Computed values

Formula	Case	Functional	Remark	Vacuum work function [eV]
CoSb2O3Br2	Cl substituting for O (site 2 of 2) in a sheet, 1 in 12	GGA-PBEsol	not the ground state	4.19